Simulation summary

crystal	theory	remark	result
amorphous Al77B23 oxide	r2SCAN+rVV10	a learned potential made the glass	density ρ 2.936 g/cc; modulus of elasticity in tension 139 GPa; average cation CN 4.35; avg. bond length 1.748 angstrom; ΔE_form -3.05 eV atom⁻¹
melt-quenched amorphous (HfO2)0.513(Al2O3)0.164(Ta2O5)0.151(ZrO2)0.171	r2SCAN meta-GGA	a learned potential made the glass	dielectric constant κ (static) 17.9
melt-quenched amorphous (ZrO2)0.464(La2O3)0.19(TiO2)0.345	r2SCAN meta-GGA	a learned potential made the glass	dielectric constant κ (static) 24.6
amorphous Ge81Si19 oxide	r2SCAN meta-GGA	a learned potential made the glass	dielectric constant κ (static) 5.46